DFT results

- elementary step CH$_2$C(O)CHNCH$_2$O* + O* → CH$_2$C(O)CHNCHO* + OH* on Cu(111): rev-vdW-DF2 (remark: not checked against measurements) reaction energy (each species adsorbed separately) -0.60 eV